First-principles data

Formula & Symmetry & Functional & Remark & CaTiO₃–CaTiS₃ mixing energy (I4/mcm endmembers as reference) [meV per atom] \\
\hline
Ca₂Ti₂S₃O₃ & Fmm2 & BEEF-vdW & doubtful: it includes the strain energy of another functional's geometry & 18.55 \\